Calculated properties

formula  symmetry  method  result
Np(PO4)F2  Pmmn  hybrid DFT (HSE06)  calculated E_g (direct) 2.89 eV
monoclinic K2Co(HPO3)2·2H2O  #12  r2SCAN+U  unsigned quadrupole coupling constant (QCC) of Co 92.1 MHz; maximum cobalt nuclear quadrupole resonance (NQR) frequency 18.2 MHz; EFG tensor eigenvalue V_zz for P 0.68 ×10²¹ V/m²; η_Q(P) 0.87
rhombohedral C21H21ClSn  #146  r2SCAN+rVV10  calculated VBM–CBM gap 3.77 eV
rhombohedral K2RuW3O12  #166  DFT (r2SCAN)  mean Bader atomic volume of potassium 24.0 Å³; mean Bader atomic volume of ruthenium 10.4 Å³; mean Bader atomic volume of tungsten 8.6 Å³; mean Bader atomic volume of oxygen 15.0 Å³
orthorhombic SrAu2Sn  #62  DFT (r2SCAN)  mean atomic volume 25.0 Å3/atom
oxammite ((NH4)2C2O4·H2O)  -  r2SCAN+rVV10  formation energy per atom -0.87 eV atom⁻¹
tetragonal RbO2H2F  #113  r2SCAN+SOC  spin splitting ΔE_VB 0.00 meV; conduction-band spin splitting 0.00 meV
tetragonal La2ScRh3Sb4  #115  DFT (r2SCAN)  density of states at the Fermi level 0.44 per eV per atom
CaAg2NpCl8  P2/m  r2SCAN+rVV10 shifted to the HSE06 gap  static refractive index n(0) 1.92; ε_∞ 3.70; refractive index at 589 nm 2.12; long-wavelength birefringence 0.094; birefringence Δn at 589 nm 0.373; direct absorption onset at α = 1 μm⁻¹ 2.17 eV
SrNiPdP2  I-4m2  DFT (r2SCAN)  imaginary part of the interband dielectric function at 3 eV 8.6; imaginary part of the interband dielectric function at 5 eV 5.6
rhombohedral Hf4O  #148  DFT (r2SCAN)  mean atomic volume 18.2 Å3/atom
triclinic Cu2Fe3Ti(PO4)6  #1  r2SCAN+U  net spin moment 0.12 Bohr magnetons per atom